| compound | case | theory | remark | length of the new tin–oxygen bond in the reaction product [Å] |
|---|---|---|---|---|
| (101) surface of α-cristobalite SiO2 with 4.9 Q³ silanols per nm² | reaction O-H* + O-Sn(NMe2)3* → (O)2Sn(NMe2)2* + HNMe2 (later ligand exchange; following O-H* + Sn(NMe2)4 → O-Sn(NMe2)3* + HNMe2; the grafted Sn is bonded to one O of the surface), in-plane supercell area of 1.63 nm² | r²SCAN+rVV10 | - | 1.96 |
| OH-terminated amorphous InGaZnO4 (6.9 OH nm⁻²) | reaction O-H* + SnBr4 → O-SnBr3* + HBr (first ligand exchange), in-plane supercell area of 1.16 nm² | r²SCAN+rVV10 | one patch of a glass that a learned potential made; other bonds change too | 2.08 |
| hydroxylated rutile SnO2(110), with 4.7 terminal OH and 4.7 bridging OH per nm² | reaction O-SnI3* + H2O → O-SnI2(OH)* + HI (co-reactant's ligand exchange; following O-H* + SnI4 → O-SnI3* + HI; the grafted Sn is bonded to one O and one OH of the surface), 1.29 nm² cell | r²SCAN+rVV10 | sensitive to the slab's thickness | 1.97 |